formula; symmetry; system; functional; remark; result
trigonal TiHfBr6; P-31m; under biaxial strain of +4.5% in the (11-20) plane; r²SCAN+D3(BJ); doubtful: the cells may be in different spin or electronic states, so their differences needn't come from the stated change; magnetic moment 0.25 μB per atom
monoclinic Pd8Mg6SbAs; P2/m; -; r²SCAN; -; density of states within about 0.4 eV of the Fermi level 0.316 states/eV per atom